Calculated properties

Formula & Space group & Functional & VB1–VB2 splitting [eV] \\
\hline
RbGa3S5 & P21/c & r2SCAN+rVV10 & 0.00 \\
NbSbO4 & P-1 & r2SCAN & 0.44 \\